| Formula | Symmetry | Method | Calculated VBM–CBM gap [eV] |
|---|---|---|---|
| Li2Pb3HfS6 | C2/m | HSE06 | 1.90 |